Simulation summary

With DFT (r2SCAN), we obtain for an O atom (bonded to 2 In and 1 Zn; 3.29 Å from the defect) at an O vacancy holding two H (charge 0; as two H on metals; the missing O was bonded to 2 In, 1 Ga and 1 Zn; nearest metals Zn at 2.0 Å, Ga at 2.4 Å, In at 2.5 Å, In at 2.5 Å and Ga at 3.3 Å) in low-density amorphous structure of InGaZnO₄ at 4.75 grams per cubic centimetre (remark: not checked against measurements; a learned potential made the glass; with the core hole its sign may differ) an O 1s BE shift (initial state only) vs. mean O BE of the defect-free film of -0.31 eV and an initial-state chemical shift of the O 1s XPS binding energy from the same atom's defect-free value of 0.07 eV.